Simulation summary

When an O vacancy with added 2 F near the interface of SiO2 on the polar faces of 4H-SiC (0.7 Å into the amorphous SiO2 from interface 2, the C face (000-1) of 4H-SiC against SiO2) is calculated with HISS (remark: one site in one model; shallow levels aren't counted; its depth differs with its charge), the stable charge state in the p-type limit (EF at the top of the 4H-SiC valence band) is 0.00 e and the stable charge q for a Fermi energy at the 4H-SiC conduction-band edge is -2 e.